{"formula": "In2ScYN4", "sg": "#12", "xc": "PBEsol", "remark": "doubtful", "hole mass (harmonic mean over directions) [m_e]": 0.599}